Calculated properties

crystal & symmetry & system & functional & remark & result \\
\hline
a-InGaZnO$_4$ (cooling rate 270 K/ps) & - & O atom (neighbours Ga at 1.87 Å (which has 5 O), In at 2.05 Å (5 O), In at 2.14 Å (6 O); 1.94 Å from the defect) at an O vacancy (charge +2; the missing O was bonded to 3 In; nearest metals In at 2.3 Å, In at 2.5 Å, In at 2.7 Å, In at 3.2 Å and Ga at 3.5 Å), 1 eV broadening, energy scale calibrated to ZnO's measured peak & r²SCAN with a full core hole & not checked against measurements; a learned potential made the glass & cross section at the 1st of 4 maxima in the O K-edge NEXAFS spectrum 0.83 Mb; oxygen K-edge photoabsorption cross section at peak 2 of 4 0.69 Mb; O K-edge XAS peak height (absolute cross section, 3rd of 4 peaks) 0.93 Mb; O K-edge absorption cross section at the 4th of 4 peaks 0.38 Mb \\
gaseous [Li(OtBu)]2 & - & - & PBE0-D3(BJ) & - & Li-O bond distance, center to ligand 1.773 Å; IAO atomic charge at the Li centre 0.87 e; atoms-in-molecules (AIM) charge of the central Li atom 0.90 e; r(M···M) between the two central atoms 2.243 Å \\
MoSi$_2$ (molybdenum disilicide) & I4/mmm, tetragonal & Na interstitial migration & r2SCAN & - & magnetic moment of Na in the lowest-energy state 0.0 μB; defect relaxation volume in the ground state 23.5 Å^3; closest Na-Si contact in the lowest-energy structure 2.24 Å; closest Na-Mo contact in the lowest-energy structure 2.49 Å \\
zinc-blende GaP & F-43m & interstitial O, charge -2, no free-carrier scattering, 1e20 defects/cm³ & r²SCAN + T-matrix and Boltzmann transport & this method missed its lab check on dopants that give free carriers; the defect's scattering is probably a little low & 300 K lattice thermal conductivity with phonon MFPs boundary-limited to 20 nm 5.62 W/m-K; 300 K lattice thermal conductivity with phonon MFPs boundary-limited to 100 nm 11.3 W/m-K; 300 K lattice thermal conductivity with phonon MFPs boundary-limited to 1000 nm 21.9 W/m-K \\
additional ruthenium atom in the amorphous HfSiO$_4$ matrix & - & charge 0, mean over cells' lowest sites & r²SCAN+rVV10 on r²SCAN geometries & not checked against measurements; a learned potential made the glass & solution energy referenced to bulk Ru 3.50 eV; E$_{sol}$ (ref. free Ru atom) -3.17 eV \\
surface reaction TaCl5(ads) + AlCl3(ads) → AlCl4(ads) + TaCl4(ads) on Al-terminated Al3Ta(110) & - & - & rev-vdW-DF2 & this method puts whole depositions too far uphill; the program warned about an electronic state & Δ$_r$E for separately adsorbed species -0.80 eV \\
alpha-alumina & - & Au interstitial defect, net spin 0 μB at charge +1 and 1 μB at charge 0, in a metastable form at charge 0 & HSE06 & one charge is never the lowest (negative U); it has rearranged away from the named sites; from an extrapolated curve; such values missed their lab check & energy released on relaxing charge state 0 from the equilibrium geometry of charge state +1 to its own 1.48 eV; S$_{HR}$ in charge state 0, from the geometry of charge state +1 43 \\
gas-phase dissociative ionization e⁻ + Mo(C4H6)(CO)2 → Mo(CO)2 + 1,3-C4H6⁺ + 2 e⁻ & - & ligand: butadiene & B2GP-PLYP-D3(BJ)//ωB97X-D3(BJ) & not checked against measurements; a ground state's spin is unsure & minimum energy thermochemically required for the reaction at 0 K 12.06 eV \\